Compound; Functional; Remark; Minimum W-W bond length between adsorbate and surface [Å]; Shortest C–W bond length between adsorbate and surface [Å]; Shortest H–W bond length between adsorbate and surface [Å]; Shortest F–W bond length between adsorbate and surface [Å]; W–C bond distance in the adsorbate [Å]; C–H bond distance in the adsorbate [Å]
W(CH₃)F₅ adsorbed on the W (110) facet; rev-vdW-DF2; some starts fell apart, so it may be short-lived; 2.61; 2.54; 2.05; 2.06; 2.21; 1.20